{"formula": "trigonal PdTe2 (0001)/cubic Cu (111) interface, lattice match 2", "xc": "r2SCAN+rVV10", "work of separation [J/m²]": 1.69, "shortest distance across [Å]": 2.49, "contact potential [eV]": -0.0665}
{"formula": "Ir3Ba2O9", "sg": "#197", "xc": "r²SCAN", "density [g/cm³]": 7.83, "energy above competing phases [meV/atom]": -6, "cohesive energy [eV/atom]": 5.22, "states at Fermi level [per eV per atom]": 0.43}